Calculated properties

ωB97X-D3(BJ) gives the gas-phase protolysis Pt(CH3)(NH2)2Cp + NH3 → Pt(NH2)3Cp + CH4 a molar activation entropy from infinitely separated reactants along the singlet reaction path at 1 bar and 298 K of -153.1 J/(mol K) and a change in zero-point energy on going from the free reactants to the singlet transition state of -5.8 kJ/mol.
ωB97X-D3(BJ) gives the gas-phase ligand exchange MoO2(acac)2 + Al(CH3)2Cl → MoO2(acac)Cl + Al(acac)(CH3)2 (acac: acetylacetonate) a molar activation entropy from infinitely separated reactants along the singlet reaction path at 1 bar and 298 K of -199.3 J/(mol K) and a change in zero-point energy on going from the free reactants to the singlet transition state of 6.5 kJ/mol.
ωB97X-D3(BJ) predicts that the gas-phase abstraction Pt(acac)2 + O → Pt(CH3C(O)CHC(CH2)O)(acac) + OH (acac: acetylacetonate) has an entropy change from separated reactants to the triplet-path TS at 298 K and 1 bar of -107.2 J/(mol K) and a ZPE correction to ΔH‡ (triplet surface, relative to separated reactants) of -15.8 kJ/mol.
ωB97X-D3(BJ) predicts that the bimolecular oxidative-addition reaction between Mo(CH2CHCHCH2)2(g) and H2O(g) producing MoH(CH2CHCHCH2)2(OH)(g) has an entropy change from separated reactants to the triplet-path TS at 298 K and 1 bar of -155.4 J/(mol K) and a ZPE correction to ΔH‡ (triplet surface, relative to separated reactants) of -3.3 kJ/mol.
ωB97X-D3(BJ) gives SiCl4 + SiHCl → SiHCl2SiCl3 (insertion, gas phase) a molar activation entropy from infinitely separated reactants along the singlet reaction path at 1 bar and 298 K of -152.7 J/(mol K) and a change in zero-point energy on going from the free reactants to the singlet transition state of 4.7 kJ/mol.
ωB97X-D3(BJ) gives SiH2Cl2 oxidative addition at Rh(Me-amd)(CO)2 forming RhH(Me-amd)(SiHCl2)(CO)2 in the gas phase (Me-amd: N,N'-dimethylacetamidinate) a molar activation entropy from infinitely separated reactants along the singlet reaction path at 1 bar and 298 K of -180.3 J/(mol K) and a change in zero-point energy on going from the free reactants to the singlet transition state of 0.7 kJ/mol.
ωB97X-D3(BJ) gives the gas-phase ligand-exchange reaction SiHCl3 + In(CH3)3 → SiCl3CH3 + InH(CH3)2 a molar activation entropy from infinitely separated reactants along the singlet reaction path at 1 bar and 298 K of -190.5 J/(mol K) and a change in zero-point energy on going from the free reactants to the singlet transition state of 8.3 kJ/mol.
ωB97X-D3(BJ) predicts that the reaction of Ti(CH3O)3F with CH3OH to form Ti(CH3O)4 and HF in the gas phase has a molar activation entropy from infinitely separated reactants along the singlet reaction path at 1 bar and 298 K of -171.1 J/(mol K) and a change in zero-point energy on going from the free reactants to the singlet transition state of -3.0 kJ/mol.
ωB97X-D3(BJ) gives Sn(CH3)4 + GeH2 → Sn(GeH2CH3)(CH3)3 (insertion, gas phase) a molar activation entropy from infinitely separated reactants along the singlet reaction path at 1 bar and 298 K of -156.4 J/(mol K) and a change in zero-point energy on going from the free reactants to the singlet transition state of 10.5 kJ/mol.
ωB97X-D3(BJ) predicts that the reaction of W(NH2)2F4 with NH3 to form W(NH2)3F3 and HF in the gas phase has a molar activation entropy from infinitely separated reactants along the singlet reaction path at 1 bar and 298 K of -167.7 J/(mol K) and a change in zero-point energy on going from the free reactants to the singlet transition state of 8.0 kJ/mol.
ωB97X-D3(BJ) predicts that the gas-phase oxygen transfer Mo(EtCp)2 + N2O → MoO(EtCp)2 + N2 has an entropy change from separated reactants to the triplet-path TS at 298 K and 1 bar of -165.3 J/(mol K) and a ZPE correction to ΔH‡ (triplet surface, relative to separated reactants) of -1.6 kJ/mol.
ωB97X-D3(BJ) gives the abstraction reaction WO2Cl2 + SiCl3 → WO2Cl + SiCl4 in the gas phase an entropy change from separated reactants to the transition state on the doublet potential energy surface at 298 K and 1 bar of -180.2 J/(mol K) and a change in zero-point energy on going from the free reactants to the doublet transition state of 2.7 kJ/mol.